According to r2SCAN+rVV10, HgCd$_2$Se$_2$S (Cmc2$_1$, No. 36) has an electron density of states mass of 0.076 m_e, an effective density of conduction states at 300 K of 5.2e+17 per cm³, a distance to the next conduction band of 1.52 eV, a hole mass of 1.0 m_e, a hole density of states mass of 1.3 m_e and an effective density of valence states at 300 K of 3.7e+19 per cm³. At the r2SCAN level, Na$_2$SrHfS$_4$ (P2/m, No. 10) shows an electron density of states mass of 1.1 m_e, an effective density of conduction states at 300 K of 2.9e+19 per cm³, a distance to the next conduction band of 1.49 eV, a hole mass of 0.81 m_e, a hole density of states mass of 1.5 m_e and an effective density of valence states at 300 K of 4.4e+19 per cm³. According to r2SCAN+rVV10, Sr2SiTe2Se2 (P21/m) has an electron density of states mass of 0.68 m_e, an effective density of conduction states at 300 K of 1.4e+19 per cm³, a distance to the next conduction band of 0.25 eV, a hole mass of 0.52 m_e, a hole density of states mass of 0.56 m_e and an effective density of valence states at 300 K of 1.1e+19 per cm³. According to r2SCAN, AgSCN (C2/c) has an electron density of states mass of 2.0 m_e, an effective density of conduction states at 300 K of 6.9e+19 per cm³, a distance to the next conduction band of 0.16 eV, a hole mass of 1.4 m_e, a hole density of states mass of 2.2 m_e and an effective density of valence states at 300 K of 8e+19 per cm³. According to r2SCAN+U, CsBe₂UCl₈ (R3̄) has an electron density of states mass of 18 m_e, an effective density of conduction states at 300 K of 2e+21 per cm³, a distance to the next conduction band of its spin of 0.01 eV, a distance to the conduction bottom of the other spin of 0.73 eV, a hole density of states mass of 29 m_e and an effective density of valence states at 300 K of 3.8e+21 per cm³. According to r2SCAN+rVV10, NaCuThSe$_3$ (Cmcm, No. 63) has an electron density of states mass of 1.2 m_e, an effective density of conduction states at 300 K of 3.1e+19 per cm³, a distance to the next conduction band of 0.05 eV, a hole mass of 1.5 m_e, a hole density of states mass of 4.2 m_e and an effective density of valence states at 300 K of 2.2e+20 per cm³. According to r2SCAN+U, Li$_2$CrV(P$_2$O$_7$)$_2$ (P1, No. 1) has an electron density of states mass of 14 m_e, an effective density of conduction states at 300 K of 1.3e+21 per cm³, a distance to the next conduction band of its spin of 0.87 eV, a distance to the conduction bottom of the other spin of 1.28 eV, a hole mass of 14 m_e and a hole density of states mass of 9.8 m_e. At the r2SCAN+rVV10 level, K$_2$Na$_4$BiSb (P-6m2, No. 187) shows an electron density of states mass of 0.079 m_e, an effective density of conduction states at 300 K of 5.6e+17 per cm³, a distance to the next conduction band of 1.48 eV, a hole mass of 1.0 m_e, a hole density of states mass of 3.5 m_e and an effective density of valence states at 300 K of 1.7e+20 per cm³. At the r2SCAN+rVV10 level, La$_2$Se$_3$ (lanthanum(III) selenide) (R-3c, No. 167) shows an electron density of states mass of 4.6 m_e, an effective density of conduction states at 300 K of 2.5e+20 per cm³, a distance to the next conduction band of 0.00 eV, a hole mass of 2.7 m_e, a hole density of states mass of 8.7 m_e and an effective density of valence states at 300 K of 6.4e+20 per cm³. According to r2SCAN+rVV10, RaIn$_2$Te$_4$ (I422, No. 97) has an electron density of states mass of 0.26 m_e, an effective density of conduction states at 300 K of 3.3e+18 per cm³, a distance to the next conduction band of 1.93 eV, a hole mass of 0.76 m_e, a hole density of states mass of 1.1 m_e and an effective density of valence states at 300 K of 2.9e+19 per cm³. At the r2SCAN level, SrIr$_2$O$_6$ (P-31m, No. 162) shows an electron density of states mass of 5.8 m_e, an effective density of conduction states at 300 K of 3.5e+20 per cm³, a distance to the next conduction band of its spin of 0.00 eV, a hole mass of 3.6 m_e, a hole density of states mass of 7.0 m_e and an effective density of valence states at 300 K of 4.6e+20 per cm³. At the r2SCAN level, CdSiTeO$_6$ (P-31c, No. 163) shows an electron density of states mass of 0.35 m_e, an effective density of conduction states at 300 K of 5.2e+18 per cm³, a distance to the next conduction band of 1.03 eV, a hole mass of 4.0 m_e, a hole density of states mass of 9.9 m_e and an effective density of valence states at 300 K of 7.8e+20 per cm³. At the r2SCAN+rVV10 level, C$_{18}$H$_{16}$O$_5$S (P-1, No. 2) shows an electron density of states mass of 5.7 m_e, an effective density of conduction states at 300 K of 3.4e+20 per cm³, a distance to the next conduction band of 0.01 eV, a hole mass of 8.3 m_e, a hole density of states mass of 8.0 m_e and an effective density of valence states at 300 K of 5.6e+20 per cm³. According to r2SCAN+rVV10, AgInSnSe$_4$ (Imma, No. 74) has an electron density of states mass of 0.081 m_e, an effective density of conduction states at 300 K of 5.8e+17 per cm³, a distance to the next conduction band of 0.34 eV, a hole mass of 0.71 m_e, a hole density of states mass of 3.9 m_e and an effective density of valence states at 300 K of 1.9e+20 per cm³. At the r2SCAN level, Na3Nd2TbS6 (C2/m) shows an electron density of states mass of 1.4 m_e, an effective density of conduction states at 300 K of 4e+19 per cm³, a distance to the next conduction band of 0.38 eV, a hole mass of 1.4 m_e, a hole density of states mass of 4.4 m_e and an effective density of valence states at 300 K of 2.3e+20 per cm³. At the r2SCAN+rVV10 level, Cs2IrCl4F2 (C2/m) shows an electron density of states mass of 12 m_e, an effective density of conduction states at 300 K of 1.1e+21 per cm³, a distance to the next conduction band of its spin of 1.82 eV, a hole mass of 10 m_e, a hole density of states mass of 6.4 m_e and an effective density of valence states at 300 K of 4e+20 per cm³. At the r2SCAN+rVV10 level, Cu$_3$Ga$_3$Te$_4$Se$_2$ (Cc, No. 9) shows an electron density of states mass of 0.086 m_e, an effective density of conduction states at 300 K of 6.3e+17 per cm³, a distance to the next conduction band of 0.49 eV, a hole mass of 0.51 m_e, a hole density of states mass of 0.82 m_e and an effective density of valence states at 300 K of 1.8e+19 per cm³. According to r2SCAN, NaCuPtO$_4$ (Imma, No. 74) has an electron density of states mass of 6.5 m_e, an effective density of conduction states at 300 K of 4.2e+20 per cm³, a distance to the next conduction band of its spin of 0.07 eV, a hole mass of 1.8 m_e, a hole density of states mass of 2.2 m_e and an effective density of valence states at 300 K of 8.2e+19 per cm³. At the r2SCAN level, LaAuOSe (P4bm, No. 100) shows an electron density of states mass of 0.35 m_e, an effective density of conduction states at 300 K of 5.3e+18 per cm³, a distance to the next conduction band of 0.21 eV, a hole mass of 0.75 m_e, a hole density of states mass of 1.7 m_e and an effective density of valence states at 300 K of 5.5e+19 per cm³. According to r2SCAN+U+rVV10, NaTl$_2$VBr$_6$ (R-3, No. 148) has an electron density of states mass of 2.1 m_e, an effective density of conduction states at 300 K of 7.9e+19 per cm³, a distance to the next conduction band of its spin of 1.42 eV, a distance to the conduction bottom of the other spin of 1.26 eV, a hole mass of 3.4 m_e and a hole density of states mass of 5.1 m_e. According to r2SCAN+rVV10, Ba$_2$CaGaTe$_5$ (Cmc2$_1$, No. 36) has an electron density of states mass of 0.88 m_e, an effective density of conduction states at 300 K of 2.1e+19 per cm³, a distance to the next conduction band of its spin of 0.02 eV, a hole mass of 1.5 m_e, a hole density of states mass of 1.7 m_e and an effective density of valence states at 300 K of 5.5e+19 per cm³. According to r2SCAN+rVV10, Rb2MgPo2 (Ibam) has an electron density of states mass of 0.20 m_e, an effective density of conduction states at 300 K of 2.2e+18 per cm³, a distance to the next conduction band of 1.43 eV, a hole mass of 1.7 m_e, a hole density of states mass of 2.1 m_e and an effective density of valence states at 300 K of 7.4e+19 per cm³. At the r2SCAN+rVV10 level, C$_8$H$_{12}$O$_2$S (P2$_1$, No. 4) shows an electron density of states mass of 5.7 m_e, an effective density of conduction states at 300 K of 3.4e+20 per cm³, a distance to the next conduction band of 0.03 eV, a hole mass of 32 m_e, a hole density of states mass of 20 m_e and an effective density of valence states at 300 K of 2.2e+21 per cm³. According to r2SCAN, Gd$_2$OSeF$_2$ (P6$_3$/m, No. 176) has an electron density of states mass of 27 m_e, an effective density of conduction states at 300 K of 3.5e+21 per cm³, a distance to the next conduction band of its spin of 0.00 eV, a hole mass of 2.1 m_e, a hole density of states mass of 5.0 m_e and an effective density of valence states at 300 K of 2.8e+20 per cm³.